1. Lu3Ga5O12 (space group Ia-3d, no. 230), Ga-on-Lu antisite (Ga_Lu): r²SCAN with HSE06 band edges (remark: further charges may be stable) transition level ε(+1/0) measured from the VBM 1.00 eV, transition level ε(+1/0) measured down from the CBM 4.21 eV, transition level ε(0/−2) measured from the VBM 4.64 eV, transition level ε(0/−2) measured down from the CBM 0.56 eV
2. 10H-ZnS (space group P63mc, no. 186), Al incorporated on the Zn sublattice (Al_Zn), Wyck. 2a, frac. coords. 0 0 0.2: r²SCAN with HSE06 band edges transition level ε(+1/0) measured from the VBM 3.34 eV, transition level ε(+1/0) measured down from the CBM 0.04 eV [experiment: ZnS (phase not stated): defect level below the conduction band = 0.1 eV (for Al, donor, Al on Zn site), defect level below the conduction band = 74 meV, or 0.074 eV (for Al, donor, cation site)]
3. HgZnSe2 (space group I-42d), Zn vacancy: r²SCAN+rVV10 with HSE06 band edges transition level ε(+2/0) measured from the VBM 0.13 eV, transition level ε(+2/0) measured down from the CBM 0.87 eV, transition level ε(0/−2) measured from the VBM 0.40 eV, transition level ε(0/−2) measured down from the CBM 0.60 eV
4. orthorhombic Sc2Mo3O12, O self-interstitial (O_i): DFT-HSE06 transition level ε(+2/+1) measured from the VBM 0.69 eV, transition level ε(+2/+1) measured down from the CBM 4.46 eV, transition level ε(+1/0) measured from the VBM 1.32 eV, transition level ε(+1/0) measured down from the CBM 3.83 eV, transition level ε(0/−2) measured from the VBM 3.45 eV, transition level ε(0/−2) measured down from the CBM 1.70 eV